First-principles data

- GeHfNb<sub>3</sub>Si<sub>3</sub> (Pm), uniaxial [010] strain of -0.5%: DFT (PBE) longest Ge–neighbour distance in the first coordination sphere 2.891 Å, mean transverse strain ε<sub>trans</sub> 0.179 %
- ordered GeS<sub>0.5</sub>Se<sub>0.25</sub>Te<sub>0.25</sub> (Pm), +1% biaxial strain parallel to (001): rev-vdW-DF2 longest Ge–neighbour distance in the first coordination sphere 2.621 Å, strain perpendicular to the (001) plane -0.497 %
- AsGe<sub>2</sub>Sn (Pmm2), at 8 gigapascals: DFT (PBEsol) longest Ge–neighbour distance in the first coordination sphere 2.799 Å, relative volume variation -8.438 %
- Ge<sub>2</sub>NiPt (Pmn2<sub>1</sub>): r2SCAN meta-GGA longest Ge–neighbour distance in the first coordination sphere 2.600 Å